Calculated properties

CO2 (Pa-3), at 1 GPa
functional: HSEsol
electron effective mass m*: 0.70 m_0

C6H18Cr2N12 (R-3, No. 148)
functional: r²SCAN
electron effective mass m*: 4.03 m_0

SiSe2 (P21/c, No. 14)
functional: GGA-PBEsol
electron effective mass m*: 0.76 m_0

Mg2HgZnSe4 (R3m, No. 160)
functional: HLE17
electron effective mass m*: 0.18 m_0

Ca5Te4Se (C2/m)
functional: GGA-PBEsol
remark: doubtful
electron effective mass m*: 0.34 m_0

C8O4Te2 (Pca21, No. 29)
functional: PBEsol+D3(BJ)
electron effective mass m*: 2.15 m_0

CsScS2 (P63/mmc, No. 194), at 2 GPa
functional: HSE
electron effective mass m*: 0.50 m_0

Ga2Al3BN6 (R3, No. 146)
functional: r²SCAN
electron effective mass m*: 0.29 m_0